DFT results

2H-WSe2 (space group P63/mmc), vacancy of W next to interstitial H, 2H polytype, at the measured lattice, charge +1, atom: Se with 2 W at 2.46 to 2.55 Å, 2.6 Å from the defect | r²SCAN ΔSCF (remark: such values missed their lab check, which had only other elements; the ground state's spin is unsure; less sure, as charge may have moved towards the hole) | core-level Se 3d binding-energy shift (relative to the perfect crystal) -0.76 eV | final-state (screening) part of the Se 3d shift (relative to the perfect crystal) -0.37 eV
single-layer WSe2 with an amorphous HfO2 overlayer, Se atom (bonded to 3 W at 2.49 to 2.51 Å; 3.5 Å from the defect's centre; 1.4 Å into the monolayer WSe2 from the other interface) at a Se vacancy (charge -2; 1.6 Å into the monolayer WSe2 from the interface) in a stack | HSE06 ΔSCF on HSE06+D3(BJ) geometries (remark: atoms' shifts narrowly missed their lab check; one small model of the interface) | core-level Se 3d binding-energy shift (relative to the mean line inside the monolayer WSe2 without the defect) -0.98 eV
zinc-blende GaAs (space group F-43m), Se on As's site next to Sn on Ga's site, charge 0, atom: Se with 3 Ga at 2.46 Å and 1 Sn at 3.17 Å, part of the defect | HSE06 ΔSCF on r²SCAN geometries (remark: such values missed their lab check, which had only other elements; one k-point can split like atoms by about 0.3 eV) | core-level Se 3d binding-energy shift (relative to Se on As's site at charge +1) -1.21 eV